First-principles data

r²SCAN+rVV10 run on short-circuited thin-film capacitor of (001)-oriented P4mm BaTiO3 contacted by the RuO2 planes of two SrRuO3(001) electrodes, 17 cation planes thick, ending in BaO, cubic perovskite SrRuO3 strained to fit the film, abrupt single-domain model, with Pb in place of all the outermost cations at its top interface, polarized away from the top interface, at the interface that the polarization points toward (remark: not checked against measurements) finished: areal density of contacts from the film's Ba to the electrode's Ru = 25.4 per nm², shortest length of contacts from the film's Ba to the electrode's Ru = 3.41 Å, mean length of contacts from the film's Ba to the electrode's Ru = 3.41 Å, areal density of contacts from the film's Ba to the electrode's Sr = 6.4 per nm², shortest length of contacts from the film's Ba to the electrode's Sr = 3.92 Å, mean length of contacts from the film's Ba to the electrode's Sr = 3.92 Å